{"formula": "BC8 germanium", "case": "biaxial ε_∥ = +1.5%, (110) plane", "xc": "PET-OMat-S (machine-learned potential)", "strain energy [meV atom⁻¹]": 3.259, "average of the two in-plane principal stresses (tension taken as positive) [GPa]": 1.641}
{"formula": "Pb₄SSe₃", "sg": "R-3m", "case": "uniaxial strain ε = +2% along [11-20]", "xc": "GFN1-xTB (tight binding)", "strain energy [meV atom⁻¹]": 1.746, "longitudinal stress in uniaxial tension (+) or compression (−) [GPa]": 1.199}
{"formula": "V3Co", "sg": "Pm-3n", "case": "+0.8% biaxial strain in the (001) plane", "xc": "SevenNet-0 (machine-learned potential)", "strain energy [meV atom⁻¹]": 0.826, "average of the two in-plane principal stresses (tension taken as positive) [GPa]": 1.292}
{"formula": "VSe2", "case": "sheet, +0.5% biaxial strain in its plane", "xc": "MACE-MPA-0 (machine-learned potential)", "remark": "not the ground state", "strain energy [meV atom⁻¹]": 0.386, "mean normal membrane stress (tension positive) [N/m]": 0.375}
{"formula": "InGaPAs", "sg": "R3m", "case": "+3.6% biaxial strain in the (0001) plane, other dimensions held", "xc": "PBEsol", "strain energy [meV atom⁻¹]": 26.99, "average of the two in-plane principal stresses (tension taken as positive) [GPa]": 4.763}
{"formula": "BeZn3Te4", "sg": "Cm", "case": "+3% uniaxial strain along [001]", "xc": "PBE", "strain energy [meV atom⁻¹]": 5.081, "longitudinal stress in uniaxial tension (+) or compression (−) [GPa]": 1.995}
{"formula": "PtIr₂Al₆", "sg": "Pmmm", "case": "biaxial ε_∥ = -0.5%, (001) plane", "xc": "PET-OMAD-S (machine-learned potential)", "strain energy [meV atom⁻¹]": 0.958, "average of the two in-plane principal stresses (tension taken as positive) [GPa]": -1.835}
{"formula": "SnSi₃Ge₄", "sg": "P-43m", "case": "biaxial ε_∥ = -2.25%, (111) plane", "xc": "GFN1-xTB (tight binding)", "strain energy [meV atom⁻¹]": 10.62, "average of the two in-plane principal stresses (tension taken as positive) [GPa]": -3.078}
{"formula": "Ga₂InN₃", "sg": "P-3m1", "case": "+2% [11-20] uniaxial strain, lateral dimensions fixed", "xc": "PBE", "strain energy [meV atom⁻¹]": 4.331, "longitudinal stress in uniaxial tension (+) or compression (−) [GPa]": 6.443}
{"formula": "EuOs₄Sb₁₂", "sg": "Im-3", "case": "uniaxial strain ε = +3% along [111]", "xc": "CHGNet 0.3.0 (machine-learned potential)", "strain energy [meV atom⁻¹]": -0.233, "longitudinal stress in uniaxial tension (+) or compression (−) [GPa]": -0.175}
{"formula": "Cs₃Cl₂Br", "sg": "Immm", "case": "-3.6% [100] uniaxial strain, lateral dimensions fixed", "xc": "vdW-DF-cx", "strain energy [meV atom⁻¹]": 4.196, "longitudinal stress in uniaxial tension (+) or compression (−) [GPa]": -0.879}
{"formula": "CoPt₃Cu₂", "sg": "P3m1", "case": "biaxial ε_∥ = -4.5%, (11-20) plane", "xc": "PET-OMat-S (machine-learned potential)", "strain energy [meV atom⁻¹]": 61.00, "average of the two in-plane principal stresses (tension taken as positive) [GPa]": -15.17}
{"formula": "NaYC2O6", "sg": "C2", "case": "-0.8% uniaxial strain along [100]", "xc": "MACE-MPA-0 (machine-learned potential)", "strain energy [meV atom⁻¹]": 0.201, "longitudinal stress in uniaxial tension (+) or compression (−) [GPa]": -0.631}
{"formula": "Ti3C2Ge", "sg": "P63/mmc", "case": "+0.8% biaxial strain in the (0001) plane", "xc": "PBEsol", "strain energy [meV atom⁻¹]": 1.416, "average of the two in-plane principal stresses (tension taken as positive) [GPa]": 3.270}
{"formula": "6H-silicon carbide", "case": "biaxial ε_∥ = +1.2%, (11-20) plane", "xc": "PET-OMat-S (machine-learned potential)", "strain energy [meV atom⁻¹]": 4.833, "average of the two in-plane principal stresses (tension taken as positive) [GPa]": 6.084}
{"formula": "In₂Al₂As₂SbP", "sg": "Pm", "case": "biaxial ε_∥ = +2%, (100) plane", "xc": "PET-OMAD-S+D3(BJ) (machine-learned potential)", "strain energy [meV atom⁻¹]": 4.810, "average of the two in-plane principal stresses (tension taken as positive) [GPa]": 1.486}
{"formula": "wurtzite zinc(II) selenide", "case": "+1.5% equibiaxial strain in (0001), other strain components zero", "xc": "rSCAN", "strain energy [meV atom⁻¹]": 4.133, "average of the two in-plane principal stresses (tension taken as positive) [GPa]": 2.237}
{"formula": "BiInBr₆", "case": "freestanding sheet, under an in-plane biaxial strain of +4.8%", "xc": "LDA", "strain energy [meV atom⁻¹]": 13.66, "mean normal membrane stress (tension positive) [N/m]": 0.824}
{"formula": "β-silicon nitride", "case": "biaxial ε_∥ = +1.5%, (0001) plane", "xc": "PBE", "strain energy [meV atom⁻¹]": 7.955, "average of the two in-plane principal stresses (tension taken as positive) [GPa]": 7.820}
{"formula": "CaTiMoO₆", "sg": "P312", "case": "uniaxial strain ε = -1% along [0001]", "xc": "PET-MAD-S 1.6 (machine-learned potential)", "strain energy [meV atom⁻¹]": 0.339, "longitudinal stress in uniaxial tension (+) or compression (−) [GPa]": -0.883}
{"formula": "ZrTi₃N₄", "sg": "Cmmm", "case": "+3% [100] uniaxial strain, lateral dimensions fixed", "xc": "CHGNet 0.3.0 (machine-learned potential)", "strain energy [meV atom⁻¹]": 8.709, "longitudinal stress in uniaxial tension (+) or compression (−) [GPa]": 9.065}
{"formula": "TaWTi6C8", "sg": "P2/m", "case": "-2.25% uniaxial strain along [010], other dimensions held", "xc": "MACE-MPA-0 (machine-learned potential)", "strain energy [meV atom⁻¹]": 9.808, "longitudinal stress in uniaxial tension (+) or compression (−) [GPa]": -13.93}
{"formula": "MoSSe", "sg": "P6₃mc", "case": "biaxial ε_∥ = +2.25%, (0001) plane", "xc": "PBE+D3(BJ)", "strain energy [meV atom⁻¹]": 13.49, "average of the two in-plane principal stresses (tension taken as positive) [GPa]": 5.198}
{"formula": "CdZnSSe", "sg": "Pmm2", "case": "biaxial ε_∥ = +1.6%, (001) plane", "xc": "SevenNet-0 (machine-learned potential)", "strain energy [meV atom⁻¹]": 1.919, "average of the two in-plane principal stresses (tension taken as positive) [GPa]": 0.766}
{"formula": "manganese chromite", "sg": "F-43m", "case": "biaxial ε_∥ = +2%, (001) plane", "xc": "SevenNet-0 (machine-learned potential)", "strain energy [meV atom⁻¹]": 2.714, "average of the two in-plane principal stresses (tension taken as positive) [GPa]": 1.895}
{"formula": "Ce₃ZrO₈", "sg": "C2/c", "case": "biaxial ε_∥ = +3.6%, (010) plane", "xc": "PBEsol", "strain energy [meV atom⁻¹]": 34.21, "average of the two in-plane principal stresses (tension taken as positive) [GPa]": 10.99}
{"formula": "h-BN", "sg": "P63/mmc", "case": "+2% biaxial strain in the (0001) plane", "xc": "rVV10", "strain energy [meV atom⁻¹]": 22.45, "average of the two in-plane principal stresses (tension taken as positive) [GPa]": 18.72}
{"formula": "β-pyrochlore CsW₂O₆", "case": "+2% equibiaxial strain in (001), other strain components zero", "xc": "SevenNet-0 (machine-learned potential)", "strain energy [meV atom⁻¹]": 9.307, "average of the two in-plane principal stresses (tension taken as positive) [GPa]": 4.485}
{"formula": "Ta2VC3", "sg": "I4/mmm", "case": "+1.5% biaxial strain in the (001) plane, other dimensions held", "xc": "PET-OMat-S (machine-learned potential)", "strain energy [meV atom⁻¹]": 11.12, "average of the two in-plane principal stresses (tension taken as positive) [GPa]": 10.63}
{"formula": "Mg₃CdZn₂O₆", "sg": "P3m1", "case": "biaxial ε_∥ = +1%, (0001) plane", "xc": "PBE", "strain energy [meV atom⁻¹]": 1.244, "average of the two in-plane principal stresses (tension taken as positive) [GPa]": 1.629}
{"formula": "HfSnO₄", "sg": "Cmmm", "case": "biaxial ε_∥ = -0.8%, (010) plane", "xc": "PBEsol", "strain energy [meV atom⁻¹]": 3.085, "average of the two in-plane principal stresses (tension taken as positive) [GPa]": -4.710}
{"formula": "CuInAsCl", "sg": "I2₁2₁2₁", "case": "biaxial ε_∥ = +3.6%, (001) plane", "xc": "PBEsol", "strain energy [meV atom⁻¹]": 9.360, "average of the two in-plane principal stresses (tension taken as positive) [GPa]": 1.800}